First-principles data

Pt (space group Fm-3m), Ar migration by the interstitial mechanism, at rest Ar takes a site of Pt and pushes that atom out / PBEsol on rescaled r2SCAN geometries (remark: not checked against measurements; run without spin, though r2SCAN would give the crystal moments; the small cell strains the interstitial, raising its energy; the small cell strains the saddle, raising its energy; the barrier differs much at the rougher settings that chose the path; reaching this path from the most stable site may cost more) / E<sub>m</sub> (3D diffusion, without ZPE) 0.49 eV / energy barrier to diffusion in 3D with zero-point vibrational energy from r2SCAN 0.48 eV